Simulation summary

CaZn4Cu in #65; PBEsol (remark: doubtful); energy relative to the composition-weighted average of CaCu5 and CaZn5 in their P6/mmm forms -23.52 meV atom⁻¹